Compound; Space group; Functional; Calculated largest gap near EF [eV]; Calculated energy of the lowest unoccupied state relative to the highest occupied state [eV]
ordered Hf0.5Zr0.5SSe; P2/m, no. 10; HSE06+D3(BJ); 1.164; 1.164